According to HSE06 on r2SCAN geometries, an In atom (neighbours O at 2.01, 2.05, 2.08, 2.30 and 2.34 Å; nearest metal Ga at 3.14 Å; 4.95 Å from the defect) at an O vacancy holding two H (charge +1; as two H on metals; the missing O was bonded to 1 Ga and 2 Zn; nearest metals Zn at 1.7 Å, Zn at 2.6 Å, Ga at 3.5 Å, Zn at 3.5 Å and Zn at 3.5 Å) in amorphous InGaZnO4 (remark: a learned potential made the glass; this form is never the stable one in HSE06) has a site-projected s spin magnetisation (PAW sphere) of 0.000 electrons, an α minus β p-electron population in the atom's PAW sphere of 0.000 electrons and a spin-up minus spin-down d occupation in the atom's PAW sphere of 0.000 electrons.